DFT results

formula; system; functional; remark; result
reaction TiBr4* → TiBr3* + Br* on Si-terminated C54-TiSi2(111) precovered with 8.8 Br per nm²; supercell area of 1.36 nm²; rev-vdW-DF2; "the layer has a lower arrangement that the search missed; the barrier may be too high, as the path starts above the reactants' lowest state; the surface itself rearranges; the layer rearranges into a higher form than its reference, and a lower one may exist; the search may have missed a lower arrangement of the layer; may include a further rebuilding of the surface; the layer is metastable; DFT didn't follow the whole path"; "Ti–Br distance in the transition state, breaking bond 2.45 Å; magnitude of the imaginary vibrational wavenumber at the saddle point, slab kept rigid 33 1/cm; total net Bader charge of the adsorbed species in the TS geometry -0.15 e; change in forward activation energy on including zero-point energy -0.01 eV"
surface reaction Ti(NH)Br3(ads) + H(ads) → Ti(NH)Br2(ads) + HBr(ads) on N/Ti-terminated TiN(100); -; rev-vdW-DF2; "freeing the products takes more than this barrier; a reactant or product has no intact minimum"; "Ti–Br distance in the transition state, breaking bond 3.20 Å; Br-H separation at the saddle point for the nascent bond 1.52 Å; magnitude of the imaginary vibrational wavenumber at the saddle point, slab kept rigid 147 1/cm; total net Bader charge of the adsorbed species in the TS geometry -0.69 e; change in forward activation energy on including zero-point energy -0.05 eV"